DFT results

substitutional beryllium on an nickel site in a-Ni55W45, mean over sites by r²SCAN (remark: a learned potential made the glass) => magnetic moment of Be 0 μB, distance from Be to its nearest atom 2.23 Å